Calculated properties

wurtzite AlN co-doped with Be (8.33% of cation sites) and Ge (8.33% of cation sites), zero stress, one Al40Be4Ge4N48 special quasirandom structure (SQS)
functional: r2SCAN
remark: the same calculation in r2SCAN+rVV10 missed its lab check
electromechanical coupling kt²: 5.3 %

Lu-substituted wurtzite GaN (33.3% cation-site substitution), (0001) film, biaxial strain ε = -1%, one quasi-random cation arrangement in a Ga32Lu16N48 cell
functional: r²SCAN+rVV10
remark: not checked against measurements
electromechanical coupling kt²: 7.3 %

Gd-substituted wurtzite AlN (33.3% cation-site substitution), (0001) film, biaxial strain ε = -2%, one quasi-random cation arrangement in an Al32Gd16N48 cell
functional: PBEsol
remark: the same calculation in r2SCAN+rVV10 missed its lab check
electromechanical coupling kt²: 6.1 %

wurtzite Al0.75Sc0.25N with 18.8% Be on the cation sublattice compensated by V_N on 6.25% of N sites, zero stress, one Al27Sc12Be9N45 special quasirandom structure (SQS)
functional: HSE06
remark: the same calculation in r2SCAN+rVV10 missed its lab check
electromechanical coupling kt²: 23.0 %

Y-substituted wurtzite Al0.67Sc0.33N (8.33% cation-site substitution), (0001) film, biaxial strain ε = +3%, one quasi-random cation arrangement in an Al28Sc16Y4N48 cell
functional: LDA
remark: the same calculation in r2SCAN+rVV10 missed its lab check; functionals disagree widely
electromechanical coupling kt²: 51.3 %

Y-substituted wurtzite Ga0.75Sc0.25N (12.5% cation-site substitution), zero stress, one Ga30Sc12Y6N48 special quasirandom structure (SQS)
functional: r2SCAN
remark: not checked against measurements
electromechanical coupling kt²: 14.4 %

wurtzite ZnO with Li on 16.7% of the cation sites and B on 16.7% of the cation sites, stress-free, one quasi-random Zn32Li8B8O48 cell
functional: r²SCAN+rVV10
remark: not checked against measurements
electromechanical coupling kt²: 12.2 %

wurtzite AlN co-doped with Be (4.17% of cation sites) and Sn (4.17% of cation sites), zero stress, one Al44Be2Sn2N48 special quasirandom structure (SQS)
functional: r²SCAN+rVV10
remark: this method missed its lab check
electromechanical coupling kt²: 6.6 %

Mg-substituted wurtzite BeO (16.7% cation-site substitution), zero stress, one Be40Mg8O48 special quasirandom structure (SQS)
functional: r²SCAN+rVV10
remark: not checked against measurements
electromechanical coupling kt²: 3.7 %

Sb-substituted wurtzite GaN (25% cation-site substitution), zero stress, one Ga36Sb12N48 special quasirandom structure (SQS)
functional: HSE06
remark: not checked against measurements; functionals disagree widely
electromechanical coupling kt²: 0.1 %

wurtzite Al0.75Sc0.25N with B on 8.33% of the cation sites, (0001) film at +2% biaxial strain, one quasi-random Al32Sc12B4N48 cell
functional: r²SCAN+rVV10
remark: this method missed its lab check
electromechanical coupling kt²: 25.8 %

wurtzite ZnO with Mg on 16.7% of the cation sites, (0001) film at +2% biaxial strain, one quasi-random Zn40Mg8O48 cell
functional: r2SCAN
remark: not checked against measurements
electromechanical coupling kt²: 16.9 %